First-principles data

Within LDA, the (11-20) facet of BaTaRhO₆ in P312 (film 5.3 angstroms in thickness) (remark: doubtful: it includes the strain energy of another functional's geometry) is found to have a surface energy of 0.95 J/m2. The (111) surface of Sc2Ir6B in Fm-3m (18.4 Å film) was studied in LDA (remark: doubtful: it includes the strain energy of another functional's geometry), where its surface energy equals 2.82 J/m2. The (100) facet of FrCdP in P4/nmm (film 11.2 angstroms in thickness) was studied in r²SCAN+SOC (remark: doubtful: it includes the strain energy of another functional's geometry), where its surface energy equals 0.41 J/m2. The (001) surface of Cu4MnSe4 in I-42m (5.6 Å film) was studied in BLYP (remark: doubtful: it includes the strain energy of another functional's geometry), where its surface energy equals 0.38 J/m2. The (11-20) facet of ordered Ga₀.₅Al₀.₅P in R-3m (film 3.8 angstroms in thickness) was studied in PET-OMAD-S (machine-learned potential), where its surface energy equals 0.86 J/m2. Within rev-vdW-DF2, the (010) facet of Al₂B₃As₃Sb₂ in Imm2 (film 3.7 angstroms in thickness) (remark: doubtful: it includes the strain energy of another functional's geometry) is found to have a surface energy of 0.71 J/m2. Within PET-OMat-S (machine-learned potential), the (100) surface of InAl4P5 in I-4 (13.1 Å film) is found to have a surface energy of 1.48 J/m2. Within PET-OMAD-S (machine-learned potential), the (11-20) surface of In2Al2PAs3 in P3m1 (10.3 Å film) is found to have a surface energy of 0.54 J/m2. Within PBEsol, the (001) facet of Mn₂Fe in C2/m (film 11.2 angstroms in thickness) is found to have a surface energy of 3.58 J/m2. Within PBEsol, the (10-11) facet of Y₄Ir₂Pd in R-3m (film 4.1 angstroms in thickness) is found to have a surface energy of 1.27 J/m2. Within r2SCAN, the (110) surface of Sr3Pd2As3 in Cmcm (8.1 Å film) is found to have a surface energy of 0.99 J/m2. The (110) surface of PtAuAgZn in P4mm (6.1 Å film) was studied in PBEsol, where its surface energy equals 1.45 J/m2. Within r2SCAN, the (111) facet of RhIn₂ in Fm-3m (film 3.6 angstroms in thickness) is found to have a surface energy of 0.92 J/m2. The (11-20) facet of Be₂Hf in P6/mmm (film 11.3 angstroms in thickness) was studied in r2SCAN, where its surface energy equals 2.74 J/m2. Within PBEsol, the (010) facet of AgSbSe in Pnma (film 10.7 angstroms in thickness) is found to have a surface energy of 0.37 J/m2. The (11-20) facet of CdBiSb in P3m1 (film 10.6 angstroms in thickness) was studied in HSE06 (remark: doubtful: it includes the strain energy of another functional's geometry), where its surface energy equals 0.24 J/m2. The (100) surface of Co2NiAg in I4/mmm (5.4 Å film) was studied in EAM (force field), where its surface energy equals 1.52 J/m2. The (010) surface of Mg2Pt3Pd8 in P-1 (11.8 Å film) was studied in rev-vdW-DF2 (remark: doubtful: it includes the strain energy of another functional's geometry), where its surface energy equals 1.88 J/m2. The (100) facet of Rh₃Pt in I4/mmm (film 7.6 angstroms in thickness) was studied in HSE06 (remark: doubtful: it includes the strain energy of another functional's geometry), where its surface energy equals 2.58 J/m2. The (110) facet of MnRhCoGa in F-43m (film 4.1 angstroms in thickness) was studied in MACE-MPA-0 (machine-learned potential), where its surface energy equals 1.71 J/m2. The (110) facet of TiVC in I-42d (film 7.3 angstroms in thickness) was studied in MACE-MPA-0 (machine-learned potential), where its surface energy equals 2.93 J/m2. The (10-10) facet of Hf₃Rh₂NiGa₃ in P-62m (film 12.3 angstroms in thickness) was studied in r2SCAN, where its surface energy equals 2.20 J/m2. Within PBEsol, the (100) facet of Sc₅GeTe₄ in I4/m (film 13.7 angstroms in thickness) is found to have a surface energy of 0.88 J/m2. Within PBEsol, the (110) facet of WPtNi in I4mm (film 5.8 angstroms in thickness) is found to have a surface energy of 2.97 J/m2.